Computed values

| formula | space group | theory | mean atomic volume [Å3/atom] |
|---|---|---|---|
| F2SSr2 | P-3m1 | optB86b-vdW | 20.5 |